DFT results

With r²SCAN+rVV10//rev-vdW-DF2, we obtain for the loss of one H atom from adsorbed CH$_3$C(O)NCH$_2$ to the Rh(111) surface, leaving CH$_3$C(O)NCH* and H* (remark: the same calculation in rev-vdW-DF2 missed its lab check; the slab's lower magnetic state isn't used) a forward activation barrier from the adsorbed reactant of 0.69 eV and an E$_a$,app (from the gas-phase reactant) of -2.17 eV. With rev-vdW-DF2, we obtain for MoF$_6$* → MoF$_5$* + F* on Si-terminated tetragonal MoSi$_2$(112) with 16.9 preadsorbed Si atoms/nm² (1.24 nm² cell) (remark: this method missed its lab check on clean surfaces' barriers; the layer rearranges into a lower form than its reference; the layer has a lower arrangement that the search missed; the surface itself rearranges; counts from the reactant's rearranged layer; only an estimate, as no saddle converged; further bonds break past the saddle) a forward activation barrier from the adsorbed reactant of 0.08 eV. With r²SCAN+rVV10//rev-vdW-DF2, we obtain for CH$_3$N* → CH$_3$* + N* on Al/Ni-terminated NiAl(110) (remark: the same calculation in rev-vdW-DF2 missed its lab check) a forward activation barrier from the adsorbed reactant of 1.97 eV. Calculations on the loss of one H atom from adsorbed CH$_3$CH$_2$C(O)CHCCHCHCH to the Ru(0001) surface, leaving CH$_3$CHC(O)CHCCHCHCH* and H* with optB88-vdW//rev-vdW-DF2 (remark: the same calculation in rev-vdW-DF2 missed its lab check) yield a forward activation barrier from the adsorbed reactant of 0.27 eV. With rev-vdW-DF2, we obtain for scission of surface-bound CH$_2$OH into surface-bound CH$_2$ and OH on Ir(111) (remark: this method missed its lab check; further bonds break past the saddle) a forward activation barrier from the adsorbed reactant of 0.77 eV. With optB88-vdW//rev-vdW-DF2, we obtain for the splitting of adsorbed SiClN(C(CH$_3$)(NCH$_3$))(CH$_3$) into surface-bound SiCl and N,N'-dimethylacetamidinate fragments on the CoSi(100) face terminated by both cobalt and silicon (Me-amd: N,N'-dimethylacetamidinate) (remark: the same calculation in rev-vdW-DF2 missed its lab check) a forward activation barrier from the adsorbed reactant of 0.01 eV. With rev-vdW-DF2, we obtain for dissociation of adsorbed AlH$_3$(N(CH$_3$)$_3$) into adsorbed AlH$_3$ and adsorbed N(CH$_3$)$_3$ on Al/Ir-terminated IrAl(110) (remark: this method missed its lab check; it probably has a faster way to split) a forward activation barrier from the adsorbed reactant of 0.89 eV and an E$_a$,app (from the gas-phase reactant) of -2.77 eV. With r²SCAN+rVV10//rev-vdW-DF2, we obtain for cyclo[C(CCH$_3$)CCHCHCH]* → cyclo[C(CCH$_2$)CCHCHCH]* + H* on Ni/Si-terminated NiSi(111) (remark: the same calculation in rev-vdW-DF2 missed its lab check) a forward activation barrier from the adsorbed reactant of 0.91 eV. With RPBE//rev-vdW-DF2, we obtain for scission of surface-bound Al(CH$_3$)$_3$Cl into surface-bound Al(CH$_3$)$_2$Cl and CH$_3$ on Cu(111) a forward activation barrier from the adsorbed reactant of 0.21 eV. Calculations on the reaction Ta(CH3)2Cl2* → Ta(CH3)2Cl* + Cl* on N-terminated ε-TaN(10-11) with rev-vdW-DF2 (remark: this method missed its lab check) yield a forward activation barrier from the adsorbed reactant of 0.15 eV. Calculations on breakdown of CH$_2$CNCH$_2$ already adsorbed on Al/Rh-terminated RhAl(110) into CH$_2$N* and CH$_2$C* with optB88-vdW//rev-vdW-DF2 (remark: the same calculation in rev-vdW-DF2 missed its lab check) yield a forward activation barrier from the adsorbed reactant of 1.08 eV. With r²SCAN+rVV10//rev-vdW-DF2, we obtain for WI$_3$(ads) → WI$_2$(ads) + I(ads) on Si-terminated tetragonal WSi$_2$(112) (remark: the same calculation in rev-vdW-DF2 missed its lab check) a forward activation barrier from the adsorbed reactant of 0.03 eV. With optB88-vdW//rev-vdW-DF2, we obtain for scission of surface-bound CH$_2$C(O)O into surface-bound CH$_2$ and CO$_2$ on Mo(111) (remark: the same calculation in rev-vdW-DF2 missed its lab check) a forward activation barrier from the adsorbed reactant of 1.24 eV. With RPBE//rev-vdW-DF2, we obtain for the reaction Al(N(CH3)2)3I* → Al(N(CH3)2)3* + I* on Al-terminated Al3Ti(110) a forward activation barrier from the adsorbed reactant of 0.43 eV. With r²SCAN+rVV10//rev-vdW-DF2, we obtain for CH$_3$N* dissociation into CH$_2$N* and H* on the Si-terminated C49-TiSi$_2$(021) surface (a < c < b) (remark: the same calculation in rev-vdW-DF2 missed its lab check) a forward activation barrier from the adsorbed reactant of 0.95 eV. With RPBE//rev-vdW-DF2, we obtain for the reaction TaH2Cp2* → TaH2(Cp)* + (Cp)* on Si-terminated TaSi2(10-12) (remark: the barrier may be far too high, as the path may not begin at the reactant's lowest pose) a forward activation barrier from the adsorbed reactant of 1.28 eV.